According to PBEsol, a neutral C_Mo center (site 1 of 2) in TiMoSiC3 (space group P3m1) (supercell of 48 atoms) has a density of states within about 0.4 eV of the Fermi level of 0.233 states/eV per atom. At the HSE06 level, TiNb14Al (space group P4/mmm) shows a density of states within about 0.4 eV of the Fermi level of 1.005 states/eV per atom. At the GAM level, Pt2BiSe3 (space group R-3m) shows a density of states within about 0.4 eV of the Fermi level of 0.468 states/eV per atom. According to r2SCAN, Ta4Ir4Al7Pb (space group I4/mmm) (middle dopant–dopant configuration) has a density of states within about 0.4 eV of the Fermi level of 0.322 states/eV per atom. According to PBEsol, a vanadium substitutional on Fe (8-fold site) in xifengite (Fe5Si3) (1/20 substitution) has a density of states within about 0.4 eV of the Fermi level of 0.920 states/eV per atom, a spin polarisation near the Fermi level of -23.45 %, a net spin moment of the cell of 26.61 μB and a largest spin moment on one atom of 1.733 μB. At the r2SCAN+rVV10 level, Lu substituting for Sc in ScNi2Ag (space group P4/mmm) (25% Lu) (remark: doubtful: differences from other cells or methods may come from unequal k-meshes, smearings or other settings) shows a density of states within about 0.4 eV of the Fermi level of 0.387 states/eV per atom. At the LDA level, B substituting for N (next to 2 Ti and 4 V) in Zr2Ti3V3N4 (space group Pm) (1 in 8) shows a density of states within about 0.4 eV of the Fermi level of 0.648 states/eV per atom. At the BEEF-vdW level, TiAl3-type Pd3In shows a density of states within about 0.4 eV of the Fermi level of 0.519 states/eV per atom. At the MVS level, a Ta_Ti center in TiMo3 (space group Fm-3m) (1/8 substitution) shows a density of states within about 0.4 eV of the Fermi level of 0.769 states/eV per atom. According to PBEsol, a Bi_Sn center in a sheet of HfMoSn2Se8 (1/6 substitution) (remark: doubtful: a reported test of magnetic order or of stability may not show what is said of it) has a density of states within about 0.4 eV of the Fermi level of 0.380 states/eV per atom. According to SOGGA, a Zr_Ti center in Ti2Co3Ni (space group R-3m) (1/8 substitution) has a density of states within about 0.4 eV of the Fermi level of 1.381 states/eV per atom, a spin polarisation near the Fermi level of -24.38 %, a net spin moment of the cell of 8.184 μB and a largest spin moment on one atom of 0.923 μB. At the SOGGA11 level, a neutral Y_Ga center in LaYGa2 (space group P4/mmm) (supercell of 32 atoms) shows a density of states within about 0.4 eV of the Fermi level of 0.734 states/eV per atom. At the r2SCAN level, a neutral V_Ag center (site 1 of 3) in Ba4Ag3Ga (space group Pmm2) (supercell of 32 atoms) shows a density of states within about 0.4 eV of the Fermi level of 0.813 states/eV per atom. According to HISS, an In_Au center in A15 Ta3Au (1/8 substitution) has a density of states within about 0.4 eV of the Fermi level of 0.743 states/eV per atom. At the OFR2 level, YRuGa3 (space group Pm-3m) shows a density of states within about 0.4 eV of the Fermi level of 0.423 states/eV per atom. According to LDA (VWN), Zr6Ru2LiZn3 (space group I4mm) has a density of states within about 0.4 eV of the Fermi level of 0.654 states/eV per atom. According to PBEsol, a Ni_Al center (site 3 of 6) in MnCu3Al6 (space group P3m1) (1/24 substitution) has a density of states within about 0.4 eV of the Fermi level of 0.392 states/eV per atom, a spin polarisation near the Fermi level of -36.62 %, a net spin moment of the cell of 6.375 μB and a largest spin moment on one atom of 1.758 μB. At the PBEsol level, CoPtNiAl (space group Cm) shows a density of states within about 0.4 eV of the Fermi level of 1.066 states/eV per atom, a spin polarisation near the Fermi level of -43.77 % and a largest spin moment on one atom of 1.233 μB. At the HSE06+D3(BJ) level, Nb4Pt4S15Br (space group P3m1) shows a density of states within about 0.4 eV of the Fermi level of 0.249 states/eV per atom. At the HSE06 level, a neutral N_i center in Ti3WMo2B4 (space group Amm2) (supercell of 30 atoms) shows a density of states within about 0.4 eV of the Fermi level of 0.228 states/eV per atom. At the BEEF-vdW level, a neutral V_Cd center (site 1 of 2) in Cd4SnS5 (space group I4/mmm) (supercell of 50 atoms) shows a density of states within about 0.4 eV of the Fermi level of 0.118 states/eV per atom. At the r2SCAN level, a neutral Cu vacancy in Ti2CuAl3 (space group R-3m) (48-atom cell) shows a density of states within about 0.4 eV of the Fermi level of 0.844 states/eV per atom. According to BEEF-vdW, a Pt_Ir center (site 2 of 2) in TiCrIr6 (space group P4/mmm) (1/24 substitution) has a density of states within about 0.4 eV of the Fermi level of 0.738 states/eV per atom, a spin polarisation near the Fermi level of 28.55 %, a net spin moment of the cell of 3.286 μB and a largest spin moment on one atom of 1.322 μB. At the PBEsol level, an In_Au center in BaAu3Ga2 (space group P6/mmm) (1/18 substitution) shows a density of states within about 0.4 eV of the Fermi level of 0.425 states/eV per atom.